Simulation summary

* trigonal InScCu$_2$O$_4$ (P$\bar{3}$m1, No. 164): r2SCAN+SOC (remark: The undoped crystal's own electrons and holes change the coefficient by 10 μV/K or more up to 10¹⁹ per cm³ at 900 K, and the second set's often at heavier doping and lower temperature too. Those values hang on the gap, and on giving electrons and holes the same relaxation time. r2SCAN usually makes a gap too narrow. HSE06 gives these bands a gap of 2.10 eV) undoped Seebeck coefficient with scattering by density of states (600 K) -830 μV/K, undoped Seebeck coefficient with scattering by density of states (900 K) -552 μV/K
* rhombohedral Pt$_2$RbS$_3$ (R$\bar{3}$m, No. 166): r2SCAN+SOC (remark: The undoped crystal's own electrons and holes change the coefficient by 10 μV/K or more up to 10¹⁸ per cm³ at 900 K, and the second set's often at heavier doping and lower temperature too. Those values hang on the gap, and on giving electrons and holes the same relaxation time. r2SCAN usually makes a gap too narrow. HSE06 gives these bands a gap of 2.07 eV) undoped Seebeck coefficient with scattering by density of states (900 K) -762 μV/K
* pyrite-type ZnSe$_2$ (Pa$\bar{3}$, No. 205): HSE06+SOC undoped Seebeck coefficient with scattering by density of states (900 K) 329 μV/K
* monoclinic Ba$_2$SiTe$_4$ (P2$_1$/m, No. 11): r2SCAN+SOC undoped Seebeck coefficient with scattering by density of states (600 K) 586 μV/K, undoped Seebeck coefficient with scattering by density of states (900 K) 329 μV/K
* β-ZnPrPO: r2SCAN+SOC undoped Seebeck coefficient with scattering by density of states (900 K) 499 μV/K
* Ba3CaGe2 (Ibam): HSE06+SOC undoped Seebeck coefficient with scattering by density of states (300 K) -364 μV/K, undoped Seebeck coefficient with scattering by density of states (600 K) -236 μV/K, undoped Seebeck coefficient with scattering by density of states (900 K) -175 μV/K
* monoclinic Ag$_2$Y$_2$Te$_3$Se (Cm, No. 8): HSE06+SOC undoped Seebeck coefficient with scattering by density of states (600 K) 766 μV/K, undoped Seebeck coefficient with scattering by density of states (900 K) 481 μV/K
* tetragonal ordered Hg$_{0.25}$Cd$_{0.75}$Te (P$\bar{4}$m2, No. 115): r2SCAN+SOC (remark: The undoped crystal's own electrons and holes change the coefficient by 10 μV/K or more up to 10¹⁸ per cm³ at 600 K and up to 10¹⁹ at 900 K, and the second set's often at heavier doping and lower temperature too. Those values, of which some even have their sign reversed, hang on the gap, and on giving electrons and holes the same relaxation time. r2SCAN usually makes a gap too narrow. HSE06 gives these bands a gap of 0.84 eV) undoped Seebeck coefficient with scattering by density of states (300 K) -798 μV/K, undoped Seebeck coefficient with scattering by density of states (600 K) -388 μV/K, undoped Seebeck coefficient with scattering by density of states (900 K) -253 μV/K